Calculated properties

F_O in a-InGaZnO4 (cooling rate 3 K/ps), at an O site originally bonded to Ga at 1.89 Å, Ga at 1.89 Å, Ga at 1.92 Å | HISS (remark: a learned potential made the glass; not checked against measurements; one site in one model; includes a lasting rearrangement of the glass) | reaction energy E_r for occupying the vacant O site from ½F2 (charge state going from 0 to +1, electron chemical potential at the CBM, negative if downhill) -4.58 eV | reaction energy E_r for occupying the vacant O site from ½F2 (charge state going from +2 to +1, electron chemical potential at the CBM, negative if downhill) -3.68 eV
loss of one H atom from adsorbed Ni(CH2CHCH2) to the Al/Ni-terminated NiAl(110) surface, leaving Ni(CH2CHCH)* and H* | r2SCAN+rVV10//rev-vdW-DF2 (remark: this method puts whole depositions too far uphill) | ΔE of reaction with adsorbates at infinite separation 0.41 eV
interstitial O in a stack of monoclinic HfO2(010) between Mo(110) electrodes, 3.4 Å inside the electrode from interface 1, 9.4×10¹³ per cm² | HSE06 (remark: one site in one model; not checked against measurements) | formation energy with E_F at the electrode Fermi level, relative to O2 molecules -0.48 eV
gaseous CClBrI2⁺, doublet, rearranged, cation of: bromochlorodiiodomethane | ωB97X-D3(BJ) | Hirshfeld charge on C -0.05 e | Hirshfeld charge on Cl 0.10 e | Hirshfeld charge on Br 0.13 e | Hirshfeld (stockholder) charge of each I atom 0.41 e | C Hirshfeld spin population 0.03 | Cl Hirshfeld spin population 0.00
the gas-phase dissociative ionization e⁻ + AlMe(AsH3) → Al(AsH3)⁺ + CH3 + 2 e⁻ | CCSD(T)//ωB97X-D3(BJ) (remark: not checked against measurements) | thermodynamic threshold energy at 0 K 8.34 eV
first transition state in the aqueous oxidation of the Ga-Sb bond of Ga(OH)2(H2O)-SbH2 (a cluster model of GaSb) by H2O2, 3 further explicit waters, etchant at 1 mol/L, multistep oxidation; at this point: Ga-O forms and H transfer | ωB97M-V/SMD//B3LYP-D4 | Ga-Sb WBO (bond to leaving group) 1.01 | partial charge on the central Ga from IAO population analysis 0.94 e | partial charge on the leaving antimony from intrinsic atomic orbital analysis 0.18 e | bond order (Wiberg) of the nascent Ga–O bond 0.24
zinc-blende SiGe, interstitial Fe, an ordered alloy, net spin 3 μB at charge +1 and 2 μB at charge 0 | DD-r2SCAN | E(+1/0) - E_VBM 0.45 eV | E_CBM - E(+1/0) 0.64 eV
As substituting for Si at the Σ13 (510)[001] symmetric tilt grain boundary in diamond-cubic Si, substituting for Si 0.9 Å from the boundary plane, charge +1, one solute atom per 1.51 nm² | r2SCAN (remark: not checked against measurements; no finite-size charge correction) | solute segregation energy, referenced to a substitutional site in bulk Si (negative values favour segregation) -0.19 eV